Simulation summary

Compound, Symmetry, System, Method, Remark, Result
Ag₂TeI₆, "P-31m, no. 162", -, HSE06+D3, -, lattice parameter a 7.435 Å; lattice parameter c 7.059 Å; ρ 5.429 g/cm^3; mean nearest-neighbor separation 2.966 Å
Ca₂MnO₃, "P-3m1, no. 164", -, r²SCAN, -, lattice parameter a 3.316 Å; lattice parameter c 8.009 Å; ρ 3.987 g/cm^3; mean nearest-neighbor separation 2.318 Å
PtS₆F₂, "C2/m, no. 12", -, optB88-vdW, -, volume 19.8 Å^3/atom
Rb₂GaF₅, "P4/mmm, no. 123", -, AK13, -, conduction-band effective mass 1.25 m_0
C₄S₆, "P2₁/c, no. 14", -, HSE06+D3(BJ), -, calculated energy gap 2.35 eV
Zr4GeSi, I422, -4.5% biaxial strain in the (100) plane, LDA (VWN), -, average DOS within approximately ±0.2 eV of the Fermi level 0.474 states/eV per atom
CaIr₂SiPb, "I4mm, no. 107", -, HSE12s, -, calculated energy gap 0.00 eV
Pb₃S₂Se, "Cmcm, no. 63", -, PBEsol, -, wavenumber of the lowest-lying optical phonon at the Brillouin zone centre (negative if imaginary) 31.00 cm⁻¹
LiRuBr₆, "R-3, no. 148", -, PBEsol+DMFT, not the ground state, largest persistent d-electron local moment in the paramagnet 2.337 μB; highest instantaneous on-site magnetic moment of the d electrons 2.684 μB
Sc₄Au₃In, "R-3m, no. 166", under biaxial strain of +2% in the (10-10) plane, HSE06, -, average DOS within approximately ±0.2 eV of the Fermi level 0.514 states/eV per atom; strain-induced change in total energy 7.879 meV/atom; average in-plane stress (σ_xx + σ_yy)/2 (tensile > 0) 3.075 GPa
SrLaIr, "P3m1, no. 156", -, PBEsol, -, volume 34.3 Å^3/atom
AgAlSiS₄, "I-4, no. 82", under biaxial strain of +0.5% in the (001) plane, MACE-MPA-0 (machine-learned potential), -, volume 22.5 Å^3/atom
MgMn₂Zn₄O₇, "R3m, no. 160", -, PBEsol+DMFT, not the ground state, largest persistent d-electron local moment in the paramagnet 4.805 μB; highest instantaneous on-site magnetic moment of the d electrons 4.825 μB
MgHfPtZn, F-43m, -1.5% biaxial strain in the (001) plane, LDA, -, average DOS within approximately ±0.2 eV of the Fermi level 0.415 states/eV per atom; average Fermi velocity 4.142 10⁵ m/s; strain-induced change in total energy 3.056 meV/atom; average in-plane stress (σ_xx + σ_yy)/2 (tensile > 0) -2.180 GPa
BeZn₂CdTe₄, "Pm, no. 6", -, r²SCAN, -, volume 28.5 Å^3/atom
HfTaCoNi, "Amm2, no. 38", -, SevenNet-0 (machine-learned potential), -, wavenumber of the lowest-lying optical phonon at the Brillouin zone centre (negative if imaginary) 87.08 cm⁻¹